Calculated properties

When VO2(M) is calculated with r²SCAN+rVV10, the density is 4.76 g/cm³, the cohesive energy is 6.22 eV/atom and the states at Fermi level is 0.412 per eV per atom. When VO2 (P21/c) is measured, the density is 4.65 g/cm³ (specific gravity) and the cohesive energy is 5.9241 eV per atom (monoclinic, 0 K).
We ran diffusion Monte Carlo on cohesion (with LDA's fixed nodes) on AlAsF6 in R-3 and found that its cohesive energy by diffusion Monte Carlo is 4.33 eV per atom.
We ran PBEsol+DMFT at 600 K with a fixed double counting, paramagnetic on CaMn4C3 in P4/mmm, #123 (double counting: fixed, bands: pbesol, kelvin: 600) and found that its paramagnet's gap by DMFT is 0.0 eV, its mass enhancement by DMFT is 2.37, its electronic heat capacity coefficient γ by DMFT, per formula unit is 49.0 mJ/(mol K²), its paramagnet's largest lasting local moment along one axis by DMFT is 1.06 μB and its largest instantaneous local moment along one axis by DMFT is 2.18 μB.
When AuHfTiO5 in Pmmn, #59 is calculated with r²SCAN+U, the formation energy is -2.57 eV/atom.
When Ba2Hf7O16 in R-3, #148 is calculated with r2SCAN, the density is 9.14 g/cm³, the energy above competing phases is 46 meV/atom and the cohesive energy is 7.46 eV/atom.
When the VCrCo2Si2(101) surface in P2_1/m, #11 is calculated with r2SCAN, the surface energy is 2.40 J/m2.
When Cr2V2O7 in P-1, #2 is calculated with r²SCAN+U, the density is 4.82 g/cm³ and the energy above competing phases is 10 meV/atom.
When orthorhombic perovskite NaMnF3 is calculated with r²SCAN+U, the theoretical band gap is 3.89 eV.
We ran r2SCAN on Ba2CrMn2P2O2 in I4/mmm, #139 and found that its formation energy is -1.70 eV/atom.
When the TaRuAs(110) surface in Pnma, #62 is calculated with r2SCAN, the surface energy is 1.73 J/m2.
We ran r2SCAN on Ba2HfSe4 in Cmce, #64 (nonmagnetic calculation) and found that its formation energy is -2.04 eV/atom.
When Ni2Fe10O15(SeO3)2 in P321, #150 is calculated with r²SCAN+U+rVV10, the shear modulus is 49 GPa and the Young's modulus is 124 GPa.